zinc-blende AsGa (F4̄3m), As(Ga)–B(Ga) complex, charge +1, spin 1/2, about Cs symmetry, nucleus: As with 1 B at 2.13 Å, 2 Ga at 2.51 Å and 1 As at 2.65 Å, with the most spin
functional: PBEsol on HSE06 geometries
remark: the isotropic part lacks core polarization; in a test radical the isotropic part was over 25% off the all-electron value
isotropic hyperfine coupling to arsenic-75: 234 MHz
axial hyperfine interaction parameter b for ⁷⁵As (where A∥ = a + 2b): 75.5 MHz